Mo2CH (P-3m1) was studied in r2SCAN, where its magnetic moment equals 0.00 μB/atom.